With DFT (PBEsol), we obtain for CuBSi4N4 (space group P-43m, no. 215) (remark: doubtful: the gap is so narrow that the bands may be inverted) a directional harmonic mean hole mass ⟨1/mh*⟩⁻¹ of 1.174 mₑ. Calculations on Li2HgSnS2Te2 (space group P1, no. 1) with DFT (PBEsol) yield a directional harmonic mean hole mass ⟨1/mh*⟩⁻¹ of 0.699 mₑ and a configurational energy (Fmm2 ordering taken as zero) of 43.69 meV per atom. Calculations on CdZn2HgSe4 (space group I-4, no. 82) with DFT (PBEsol) yield a directional harmonic mean hole mass ⟨1/mh*⟩⁻¹ of 0.103 mₑ. Calculations on K2Ga2As3 (space group P21/c, no. 14) (under uniaxial strain of +2.25% in the [100] direction) with DFT (PBEsol) yield a directional harmonic mean hole mass ⟨1/mh*⟩⁻¹ of 0.356 mₑ, an E_strained − E_unstrained of 2.536 meV per atom and an applied uniaxial stress (σ > 0 for tension) of 1.402 GPa. With DFT (PBEsol), we obtain for Ba4AgGaO6 (space group Cmcm, no. 63) (at 20 GPa) a directional harmonic mean hole mass ⟨1/mh*⟩⁻¹ of 1.145 mₑ. Calculations on fcc Ar (ε_biax = +1.6% in the (111) plane) with GLLB-SC (remark: doubtful) yield a directional harmonic mean hole mass ⟨1/mh*⟩⁻¹ of 4.832 mₑ. With DFT (PBEsol), we obtain for SrTa2O6 (space group P4/mmm, no. 123) (remark: doubtful) a directional harmonic mean hole mass ⟨1/mh*⟩⁻¹ of 1.408 mₑ. With HSE06+D3, we obtain for C4H10 (space group P21/c) (-1.2% biaxial strain in the (001) plane) (remark: doubtful) a directional harmonic mean hole mass ⟨1/mh*⟩⁻¹ of 3.159 mₑ. Calculations on Al2Se5 (space group C2/m) with HSE06+D3 (remark: doubtful) yield a directional harmonic mean hole mass ⟨1/mh*⟩⁻¹ of 0.843 mₑ. Calculations on In4GaAlP6 (space group Cm, no. 8) with DFT (r2SCAN) yield a directional harmonic mean hole mass ⟨1/mh*⟩⁻¹ of 0.219 mₑ. With DFT (r2SCAN), we obtain for Cs2SeCl2Br4 (space group I4/mmm) (remark: doubtful) a directional harmonic mean hole mass ⟨1/mh*⟩⁻¹ of 1.121 mₑ. With DFT (r2SCAN), we obtain for Cd3Pb2Se5 (space group Imm2, no. 44) a directional harmonic mean hole mass ⟨1/mh*⟩⁻¹ of 0.871 mₑ. With DFT (PBEsol), we obtain for Cd7BeS6Se2 (space group P3m1, no. 156) (ε_biax = -1% in the (11-20) plane) a directional harmonic mean hole mass ⟨1/mh*⟩⁻¹ of 0.396 mₑ, an E_strained − E_unstrained of 1.391 meV per atom and a direction-averaged in-plane stress σip (positive for tension) of -0.832 GPa. With DFT (PBEsol), we obtain for Ag2In2STe3 (space group C2) (at 6 GPa) (remark: doubtful) a directional harmonic mean hole mass ⟨1/mh*⟩⁻¹ of 0.403 mₑ. Calculations on Gd2CrO6 (space group I-42m) with DFT (r2SCAN) (remark: doubtful) yield a directional harmonic mean hole mass ⟨1/mh*⟩⁻¹ of 2.240 mₑ. Calculations on paraelectric LiNbO3 with r2SCAN+SOC yield a directional harmonic mean hole mass ⟨1/mh*⟩⁻¹ of 1.796 mₑ.